Computed values

| compound | space group | system | theory | remark | result |
|---|---|---|---|---|---|
| cubic NiSiAs | F-43m, #216 | - | PET-OMat-S (machine-learned potential) | doubtful: the cell is unstable against strain in DFT | bulk elastic modulus 130 GPa |
| Ga4TeSe3 | P3m1 | Bi substituting for Te, 1 in 4 | PBE+D3 | doubtful: the moment doesn't fit the electron count, so bands are partly filled on this k-mesh | net μ_spin per cell 0.556 Bohr magnetons; maximum local spin moment 0.242 Bohr magnetons |
| orthorhombic CSi2 | Imma, #74 | - | DFT (PBE) | doubtful: it includes the strain energy of another functional's geometry | ΔEf 0.43 eV atom⁻¹ |
| monoclinic GaAlIn4P4As2 | Cm, #8 | - | PET-OMAD-S (machine-learned potential) | - | ΔEf -0.27 eV atom⁻¹ |
| trigonal ordered In0.75Ga0.25Se0.75S0.25 | P3m1, #156 | silicon-on-indium substitution (Si_In) (site 2 of 3), on 1 of 12 sublattice sites | PBE+D3(BJ) | - | energy of substitution 1.47 eV |
| monoclinic GaLiCs2H4F2 | C2/m, #12 | - | DFT-LDA | - | ΔE_mix vs. P-3m1 Cs2LiGaF6 and P-3m1 Cs2LiGaH6 -12.62 meV/atom |
| monoclinic TiGe2O6(001) surface | C2, #5 | film 5.8 angstroms in thickness | DFT-LDA | - | IP 7.49 eV |
| orthorhombic HfSiO4(010) surface | Cmmm, #65 | film 9.8 angstroms in thickness | DFT-LDA | - | electron affinity 6.29 eV |